At the DFT-PBEsol level, Al2SbP (I-42d) (at 1 GPa) shows a computed band gap of 0.66 eV. According to PBEsol+DMFT, HfTi₂C (Cmmm) has a computed band gap of 0.00 eV. At the DFT-r2SCAN level, LaV₂Si₂C (P4/mmm) ([100]–[001] shear strain: +2.4%) shows a computed band gap of 0.00 eV. According to AM05+SOC, CeLi₂In (P4/mmm) (P4/mmm configuration, 67% heteroatomic pairs) has a computed band gap of 0.00 eV. At the DD-r2SCANH level, CsRbCa₂As₂ (P4mm) shows a computed band gap of 2.46 eV. According to DFT-PBEsol, EuCoRh₄P₂ (Immm) has a computed band gap of 0.00 eV. At the GW (G₀W₀@r2SCAN) level, Cd₄BeS₅ (R3m) shows a computed band gap of 2.42 eV. At the DFT-r2SCAN level, Li₂CaZrAs₄ (P4mm) (under biaxial strain of +0.75% in the (110) plane) shows a computed band gap of 0.00 eV.